Calculations on Au1 Ga1 In2 O6 [P$\bar{1}$] (on the lattice of ScIn2AuO6) with DFT (PBEsol) yield a calculated smallest direct gap of 1.401 eV. Calculations on Ag1 Ba1 Ga1 Ge2 [I$\bar{4}$m2] with AM05 yield a mean density of states in a window of roughly ±0.2 eV centred on E$_{F}$ of 0.304 states/eV per atom. Calculations on La1 Pt2 Ti1 Zn1 [I$\bar{4}$m2] (+0.75% biaxial strain in the (100) plane) with r2SCAN+SOC yield a mean density of states in a window of roughly ±0.2 eV centred on E$_{F}$ of 0.953 states/eV per atom. Calculations on ScBr2Cl [P1] with PET-OMat-S+D3(BJ) (machine-learned potential) yield an average volume per atom of 28.8 Å³ per atom.